{"compound": "V5Rh6Si", "space_group": "Immm", "method": "r²SCAN", "EFG tensor eigenvalue V_zz for Si [×10²¹ V/m²]": 0.68, "electric field gradient asymmetry η at the silicon nucleus": 0.70}
{"compound": "BaTaSe₃", "space_group": "P6₃/mmc", "method": "r²SCAN+rVV10", "EFG tensor eigenvalue V_zz for Ba [×10²¹ V/m²]": 1.08, "electric field gradient asymmetry η at the barium nucleus": 0.00, "Ba quadrupolar coupling constant C_Q (absolute value) [MHz]": 6.17, "highest Ba NQR frequency [MHz]": 3.09, "EFG tensor eigenvalue V_zz for Ta [×10²¹ V/m²]": -29.3, "electric field gradient asymmetry η at the tantalum nucleus": 0.00}
{"compound": "Sr₄Pt₃Ag", "space_group": "Pmm2", "method": "r²SCAN", "EFG tensor eigenvalue V_zz for Ag [×10²¹ V/m²]": 8.53, "electric field gradient asymmetry η at the silver nucleus": 0.55}
{"compound": "Y₃Mg₃PdCu₂", "space_group": "P6̄2m", "method": "r²SCAN", "EFG tensor eigenvalue V_zz for Pd [×10²¹ V/m²]": 1.44, "electric field gradient asymmetry η at the palladium nucleus": 0.00, "Pd quadrupolar coupling constant C_Q (absolute value) [MHz]": 23.0, "highest Pd NQR frequency [MHz]": 6.90, "EFG tensor eigenvalue V_zz for Cu [×10²¹ V/m²]": 2.37, "electric field gradient asymmetry η at the copper nucleus": 0.00}
{"compound": "Y₂ScMg₈", "space_group": "C2/m", "method": "r²SCAN", "EFG tensor eigenvalue V_zz for Y [×10²¹ V/m²]": 2.48, "electric field gradient asymmetry η at the yttrium nucleus": 0.16, "EFG tensor eigenvalue V_zz for Sc [×10²¹ V/m²]": 0.85, "electric field gradient asymmetry η at the scandium nucleus": 0.72, "Sc quadrupolar coupling constant C_Q (absolute value) [MHz]": 4.51, "highest Sc NQR frequency [MHz]": 0.913}
{"compound": "LiTlBaCl₄", "space_group": "P2₁/m", "method": "r²SCAN+rVV10", "EFG tensor eigenvalue V_zz for Ba [×10²¹ V/m²]": 6.19, "electric field gradient asymmetry η at the barium nucleus": 0.96, "Ba quadrupolar coupling constant C_Q (absolute value) [MHz]": 35.3, "highest Ba NQR frequency [MHz]": 20.2}
{"compound": "hexagonal elpasolite Cs2NaAlF6", "space_group": "R-3m", "method": "r²SCAN", "EFG tensor eigenvalue V_zz for Na [×10²¹ V/m²]": -0.136, "electric field gradient asymmetry η at the sodium nucleus": 0.00, "Na quadrupolar coupling constant C_Q (absolute value) [MHz]": 0.341, "highest Na NQR frequency [MHz]": 0.170}
{"compound": "MnAu₈In₂", "space_group": "Immm", "method": "r²SCAN", "EFG tensor eigenvalue V_zz for Mn [×10²¹ V/m²]": 1.23, "electric field gradient asymmetry η at the manganese nucleus": 0.85, "Mn quadrupolar coupling constant C_Q (absolute value) [MHz]": 9.81, "highest Mn NQR frequency [MHz]": 2.66, "EFG tensor eigenvalue V_zz for In [×10²¹ V/m²]": -6.31, "electric field gradient asymmetry η at the indium nucleus": 0.12}
{"compound": "Rh₂SiSb", "space_group": "Pmn2₁", "method": "r²SCAN", "EFG tensor eigenvalue V_zz for Si [×10²¹ V/m²]": 3.24, "electric field gradient asymmetry η at the silicon nucleus": 0.71, "EFG tensor eigenvalue V_zz for Sb [×10²¹ V/m²]": -14.1, "electric field gradient asymmetry η at the antimony nucleus": 0.41, "Sb quadrupolar coupling constant C_Q (absolute value) [MHz]": 185, "highest Sb NQR frequency [MHz]": 53.8}
{"compound": "ordered Pd₂Sn₀.₅Ge₀.₅", "space_group": "Pnma", "method": "r²SCAN", "EFG tensor eigenvalue V_zz for Sn [×10²¹ V/m²]": 12.8, "electric field gradient asymmetry η at the tin nucleus": 0.40, "EFG tensor eigenvalue V_zz for Ge [×10²¹ V/m²]": -2.57, "electric field gradient asymmetry η at the germanium nucleus": 0.54, "Ge quadrupolar coupling constant C_Q (absolute value) [MHz]": 12.2, "highest Ge NQR frequency [MHz]": 1.98}
{"compound": "SrLa₂InN", "space_group": "P4/mmm", "method": "r²SCAN+rVV10", "EFG tensor eigenvalue V_zz for N [×10²¹ V/m²]": 1.54, "electric field gradient asymmetry η at the nitrogen nucleus": 0.00, "N quadrupolar coupling constant C_Q (absolute value) [MHz]": 0.763, "highest N NQR frequency [MHz]": 0.572}
{"compound": "TlBeBr₃", "space_group": "C2/m", "method": "r²SCAN+rVV10", "EFG tensor eigenvalue V_zz for Tl [×10²¹ V/m²]": 5.20, "electric field gradient asymmetry η at the thallium nucleus": 0.80, "EFG tensor eigenvalue V_zz for Be [×10²¹ V/m²]": -0.198, "electric field gradient asymmetry η at the beryllium nucleus": 0.82, "Be quadrupolar coupling constant C_Q (absolute value) [MHz]": 0.254, "highest Be NQR frequency [MHz]": 0.140}
{"compound": "ordered Mg₀.₅Cd₀.₅Se", "space_group": "Pmc2₁", "method": "r²SCAN+rVV10", "EFG tensor eigenvalue V_zz for Mg [×10²¹ V/m²]": 0.131, "electric field gradient asymmetry η at the magnesium nucleus": 0.84, "Mg quadrupolar coupling constant C_Q (absolute value) [MHz]": 0.630, "highest Mg NQR frequency [MHz]": 0.171, "EFG tensor eigenvalue V_zz for Cd [×10²¹ V/m²]": -0.78, "electric field gradient asymmetry η at the cadmium nucleus": 0.12}
{"compound": "TiIrAl₃", "space_group": "Pm3̄m", "method": "r²SCAN", "EFG tensor eigenvalue V_zz for Ti [×10²¹ V/m²]": 4.65, "electric field gradient asymmetry η at the titanium nucleus": 0.34, "Ti quadrupolar coupling constant C_Q (absolute value) [MHz]": 27.8, "highest Ti NQR frequency [MHz]": 5.88}
{"compound": "VH₂", "space_group": "I4/mmm", "method": "r²SCAN", "EFG tensor eigenvalue V_zz for V [×10²¹ V/m²]": -0.63, "electric field gradient asymmetry η at the vanadium nucleus": 0.00, "V quadrupolar coupling constant C_Q (absolute value) [MHz]": 0.791, "highest V NQR frequency [MHz]": 0.169, "EFG tensor eigenvalue V_zz for H [×10²¹ V/m²]": 0.04, "electric field gradient asymmetry η at the hydrogen nucleus": 0.00}
{"compound": "Rb₂Bi₂Ga₂O₇", "space_group": "P3̄m1", "method": "r²SCAN", "EFG tensor eigenvalue V_zz for Rb [×10²¹ V/m²]": 2.17, "electric field gradient asymmetry η at the rubidium nucleus": 0.00, "Rb quadrupolar coupling constant C_Q (absolute value) [MHz]": 7.00, "highest Rb NQR frequency [MHz]": 3.50, "EFG tensor eigenvalue V_zz for Bi [×10²¹ V/m²]": -53.6, "electric field gradient asymmetry η at the bismuth nucleus": 0.00}
{"compound": "CsK₂HgCl₅", "space_group": "Immm", "method": "r²SCAN+rVV10", "EFG tensor eigenvalue V_zz for Cs [×10²¹ V/m²]": 4.33, "electric field gradient asymmetry η at the cesium nucleus": 0.52, "Cs quadrupolar coupling constant C_Q (absolute value) [MHz]": 0.359, "highest Cs NQR frequency [MHz]": 0.075, "EFG tensor eigenvalue V_zz for K [×10²¹ V/m²]": -1.20, "electric field gradient asymmetry η at the potassium nucleus": 0.23}
{"compound": "ScCrC₂", "space_group": "P6₃/mmc", "method": "r²SCAN", "EFG tensor eigenvalue V_zz for Sc [×10²¹ V/m²]": -0.50, "electric field gradient asymmetry η at the scandium nucleus": 0.06, "Sc quadrupolar coupling constant C_Q (absolute value) [MHz]": 2.64, "highest Sc NQR frequency [MHz]": 0.566, "EFG tensor eigenvalue V_zz for Cr [×10²¹ V/m²]": -5.60, "electric field gradient asymmetry η at the chromium nucleus": 0.23}
{"compound": "Y₂Co₂Ge₂C", "space_group": "C2/m", "method": "r²SCAN", "EFG tensor eigenvalue V_zz for Ge [×10²¹ V/m²]": 10.2, "electric field gradient asymmetry η at the germanium nucleus": 0.07, "Ge quadrupolar coupling constant C_Q (absolute value) [MHz]": 48.3, "highest Ge NQR frequency [MHz]": 8.05, "EFG tensor eigenvalue V_zz for C [×10²¹ V/m²]": -2.95, "electric field gradient asymmetry η at the carbon nucleus": 0.43}
{"compound": "ScZr₅Rh₆", "space_group": "Cmmm", "method": "r²SCAN", "EFG tensor eigenvalue V_zz for Sc [×10²¹ V/m²]": 0.49, "electric field gradient asymmetry η at the scandium nucleus": 0.08, "Sc quadrupolar coupling constant C_Q (absolute value) [MHz]": 2.62, "highest Sc NQR frequency [MHz]": 0.561}
{"compound": "HoIrGe", "space_group": "Pnma", "method": "r²SCAN", "EFG tensor eigenvalue V_zz for Ge [×10²¹ V/m²]": 4.36, "electric field gradient asymmetry η at the germanium nucleus": 0.51, "Ge quadrupolar coupling constant C_Q (absolute value) [MHz]": 20.7, "highest Ge NQR frequency [MHz]": 3.37}
{"compound": "CsYO₂", "space_group": "P6₃/mmc", "method": "r²SCAN", "EFG tensor eigenvalue V_zz for O [×10²¹ V/m²]": 0.088, "electric field gradient asymmetry η at the oxygen nucleus": 0.00, "O quadrupolar coupling constant C_Q (absolute value) [MHz]": 0.054, "highest O NQR frequency [MHz]": 0.016}
{"compound": "Ca3Al2Ge4", "space_group": "C2/m", "method": "r²SCAN", "EFG tensor eigenvalue V_zz for Al [×10²¹ V/m²]": 1.51, "electric field gradient asymmetry η at the aluminum nucleus": 0.62, "Al quadrupolar coupling constant C_Q (absolute value) [MHz]": 5.35, "highest Al NQR frequency [MHz]": 1.51}
{"compound": "Sr₄PdPt", "space_group": "P4/mmm", "method": "r²SCAN", "EFG tensor eigenvalue V_zz for Sr [×10²¹ V/m²]": 0.44, "electric field gradient asymmetry η at the strontium nucleus": 0.87, "Sr quadrupolar coupling constant C_Q (absolute value) [MHz]": 3.25, "highest Sr NQR frequency [MHz]": 0.508, "EFG tensor eigenvalue V_zz for Pd [×10²¹ V/m²]": 0.32, "electric field gradient asymmetry η at the palladium nucleus": 0.00}